{"compound": "amorphous Ga-Zn oxide (Ga:Zn = 2:1)", "system": "O atom (bonded to 2 Ga and 1 Zn at 1.82 to 2.03 Å), defect-free, quenched sample 7", "method": "r2SCAN with semicore states", "remark": "such values missed their lab check; a learned potential made the glass", "¹⁷O quadrupolar coupling constant C_Q [MHz]": 5.40}
{"compound": "amorphous InGaZnO4", "system": "O atom (bonded to 3 In; 3.09 Å from the defect) at an O vacancy holding one H (charge -1; as H on metal; the missing O was bonded to 3 In and 1 Zn; nearest metals In at 1.7 Å, Zn at 1.7 Å, In at 2.1 Å, In at 2.5 Å and Ga at 3.6 Å)", "method": "LAK on r2SCAN geometries", "remark": "such values missed their lab check; a learned potential made the glass; it may ionize in a larger cell; metals trap two of the electrons, and in HSE06 such forms are almost never as stable as charge +1", "¹⁷O quadrupolar coupling constant C_Q [MHz]": 4.45}